{"compound": "amorphous oxide of Ga and Zn in the atomic ratio 1:1", "system": "O atom (neighbours Ga at 1.90 Å (which has 4 O), Zn at 1.98 Å (4 O), Zn at 1.99 Å (4 O), Zn at 2.03 Å (4 O)), no defects, quench #7, broadening = 1 eV, energy calibrated to expt. ZnO peak", "method": "r2SCAN with a full core hole", "remark": "not checked against measurements; a learned potential made the glass", "O K-edge XANES peak height (absolute cross section, peak 1 of 2) [Mb]": 1.31, "σ_abs at O K-edge peak 2 of 2 [Mb]": 0.91}
{"compound": "amorphous mixed oxide of indium, gallium and zinc in the atomic proportions 2:1:3", "system": "O atom (neighbours Ga at 1.93 Å (which has 5 O), Zn at 1.96 Å (4 O), Zn at 2.07 Å (5 O), In at 2.30 Å (6 O)), no defects, quench #5, broadening = 1 eV, energy calibrated to expt. ZnO peak", "method": "LAK with a full core hole on r2SCAN geometries", "remark": "not checked against measurements; a learned potential made the glass", "O K-edge XANES peak height (absolute cross section, peak 1 of 4) [Mb]": 0.96, "σ_abs at O K-edge peak 2 of 4 [Mb]": 0.74, "absolute height of the 3rd of 4 oxygen K-edge absorption peaks [Mb]": 0.69, "O K-edge NEXAFS peak height (absolute cross section, 4th of 4 peaks) [Mb]": 0.43}
{"compound": "amorphous mixed oxide of indium, gallium and zinc in the atomic proportions 1:1:4", "system": "O atom (neighbours Zn at 1.94 Å (which has 4 O), Zn at 1.98 Å (4 O), Zn at 2.01 Å (4 O), Zn at 2.17 Å (5 O); 2.06 Å from the defect) at an O vacancy (charge +2; the missing O was bonded to 4 Zn; nearest metals Zn at 1.9 Å, Zn at 2.0 Å, Zn at 2.2 Å, Zn at 2.5 Å and Zn at 3.4 Å), convolved with a 1 eV broadening function, energies calibrated on the observed peak of ZnO", "method": "r2SCAN with half a core hole", "remark": "not checked against measurements; a learned potential made the glass; includes a lasting rearrangement of the glass", "O K-edge XANES peak height (absolute cross section, peak 1 of 2) [Mb]": 1.27, "σ_abs at O K-edge peak 2 of 2 [Mb]": 0.73}
{"compound": "amorphous Ga-Zn oxide (Ga:Zn = 1:5)", "system": "O atom (neighbours Ga at 1.80 Å (which has 4 O), Zn at 1.89 Å (4 O), Zn at 1.90 Å (4 O)), defect-free, quenched sample 3, 1 eV broadening, energy scale calibrated to ZnO's measured peak", "method": "LAK with a full core hole on r2SCAN geometries", "remark": "not checked against measurements; a learned potential made the glass", "O K-edge XANES peak height (absolute cross section, peak 1 of 2) [Mb]": 1.19, "σ_abs at O K-edge peak 2 of 2 [Mb]": 0.44}